La2YAu3O6 [C2/m]; DFT-PBEsol; D_calc 8.112 g/cm3; nearest-neighbor distance averaged over all atoms 2.081 Å; unit-cell parameter a 16.09 Å; b lattice parameter 3.740 Å; lattice constant c 7.311 Å; β (conventional cell) 101.4 °
Ba5Hg [C2/m]; DFT-r2SCAN; Hg-site bond length averaged over the 8 nearest neighbours 3.588 Å
Al3B3N3P2Sb [P31m, trigonal], +0.75% biaxial strain in the (0001) plane; DFT-HSE06; unit-cell parameter a 5.625 Å; lattice constant c 5.434 Å; D_calc 3.782 g/cm3; nearest-neighbor distance averaged over all atoms 1.799 Å; smallest first-neighbour distance of boron 1.597 Å; longest B bond length in the first coordination shell 1.597 Å
Mn3S2Te [P6_3mc, hexagonal]; SevenNet-l3i5 (machine-learned potential); bulk elastic modulus 44 GPa
BiSbSe2Te2 [Cm, monoclinic], at 1.5 GPa; DFT-PBEsol (remark: doubtful: the cells may differ in a second way, such as a distortion that only some of them made, so their differences needn't come from the stated change); unit-cell parameter a 14.87 Å; b lattice parameter 4.022 Å; lattice constant c 5.982 Å; D_calc 7.402 g/cm3; nearest-neighbor distance averaged over all atoms 2.781 Å; smallest first-neighbour distance of selenium 2.646 Å
C2UV [Pnma, orthorhombic], +2.25% uniaxial strain along [001], other dimensions held; PET-OMat-S (machine-learned potential); E_strained − E_unstrained 7.416 meV per atom; applied uniaxial stress (σ > 0 for tension) 8.813 GPa
Nb3WFe2 [P4/mmm], spins alternating (110) planes; DFT-r2SCAN; calculated band-gap energy 0.00 eV
NiPdPt10 [P2/m, monoclinic]; DFT-PBEsol; magnetic moment 0.05 Bohr magnetons per atom
CrSe4Te2W2 [P3m1, trigonal], +0.75% biaxial strain in the (0001) plane; r2SCAN+rVV10; unit-cell parameter a 3.376 Å; lattice constant c 20.73 Å; D_calc 8.040 g/cm3; nearest-neighbor distance averaged over all atoms 2.566 Å; smallest first-neighbour distance of chromium 2.599 Å; longest Cr bond length in the first coordination shell 2.599 Å
NaOS2V2 [P4/mmm, tetragonal]; DFT-HSE06; calculated band-gap energy 0.00 eV
AuAsSe [P21/m], at 1.5 GPa; optB88-vdW; calculated band-gap energy 0.00 eV
Ga3MgPt4 [R-3m, rhombohedral], at 8 GPa; DFT-PBEsol; unit-cell parameter a 4.311 Å; lattice constant c 21.34 Å; D_calc 14.71 g/cm3; nearest-neighbor distance averaged over all atoms 2.548 Å; d_avg (Pt site to first-shell neighbours) 2.743 Å
Cu3Ga2Sb [P4/mmm, tetragonal]; DFT (LDA); average DOS within approximately ±0.2 eV of the Fermi level 0.383 states/eV per atom
monoclinic Ni3Ta; DFT-PBEsol; average DOS within approximately ±0.4 eV of the Fermi level 0.511 states/eV per atom
Hf2RhV3 [R-3m, rhombohedral]; DFT-PBEsol; wavenumber of the lowest-lying optical phonon at the Brillouin zone centre (negative if imaginary) 135.1 cm^-1
PdPt2Se6 [P-31m, trigonal], P-31m order with 33% unlike pairs; MACE-MPA-0 (machine-learned potential) (remark: doubtful: it includes the strain energy of another functional's geometry); E_f -0.33 eV atom⁻¹
Bi2ClIS2 [P3m1, trigonal]; DFT (LDA) (remark: doubtful: it includes the strain energy of another functional's geometry); E_f -0.75 eV atom⁻¹
Cl6Cs2KV [Fm-3m, cubic]; AM05 (remark: doubtful: it includes the strain energy of another functional's geometry); E_f -1.88 eV atom⁻¹
AlN3W [Pmc2_1, orthorhombic]; DFT-r2SCAN; average electron effective mass 0.79 m0
PdAgZnIn [F-43m]; DFT-HSE06; average volume per atom 16.9 Å^3/atom
Al2O6SnSr [R32, rhombohedral]; DFT (LDA); calculated direct band gap 0.769 eV
mawsonite Cu6Fe2S8Sn, -1.5% biaxial strain in the (001) plane; DFT-PBEsol (remark: not the ground state); average DOS within approximately ±0.4 eV of the Fermi level 0.459 states/eV per atom; electron spin polarization in an energy window around E_F 19.87 %; largest local magnetic moment (spin contribution) 2.198 μB; E_strained − E_unstrained 2.856 meV per atom; direction-averaged in-plane stress σ_ip (positive for tension) -1.677 GPa
Co4Ga2LaY2 [C2/m, monoclinic]; TASK (remark: doubtful: the average over energy may be far from the value at the Fermi level itself, and can even change the other way); average DOS within approximately ±0.2 eV of the Fermi level 0.577 states/eV per atom
Co2Ir [P-3m1, trigonal], +1.6% biaxial strain in the (0001) plane; DFT (LDA); average DOS within approximately ±0.4 eV of the Fermi level 1.354 states/eV per atom; largest local magnetic moment (spin contribution) 1.504 μB